Simulation summary

Calculations on CoNi2Si6 (space group P-3m1) with rVV10 yield a volume of 13.4 Å3/atom. With DFT (PBE), we obtain for Ni3SO6 (space group R3) (spins ferromagnetic) a volume of 9.5 Å3/atom.